monoclinic HfO2 (P21/c), N on O's site next to S on O's site, charge 0, spin 1/2, on the O site with 4 Hf at a mean 2.20 Å and the O site with 3 Hf at a mean 2.08 Å, about C1 symmetry, nucleus: Hf with 6 O at 2.04 to 2.25 Å and 1 N at 2.33 Å, 2.33 Å from the atom with the most spin / r2SCAN on HSE06 geometries (remark: this charge is never the stable one; the isotropic part lacks core polarization) / isotropic hyperfine coupling constant of ¹⁷⁷Hf: 50.0 MHz / ¹⁷⁷Hf anisotropic hyperfine parameter b (A∥ = a + 2b): 7.71 MHz